* bixbyite indium sesquioxide (space group Ia-3, No. 206), point defect Be_In, In site of C2 symmetry, q = +3, off-centre Be, no free-carrier scattering, 1×10²⁰ cm⁻³, 300 K, RTA: r2SCAN + T-matrix and Boltzmann transport (remark: this method missed its lab check on dopants that give free carriers; the defect's scattering is probably a little low) cut-off frequency below which phonon modes account for 50% of the lattice heat conduction 1.2 THz, phonon mean-free-path threshold below which 50% of heat conduction occurs 180 nm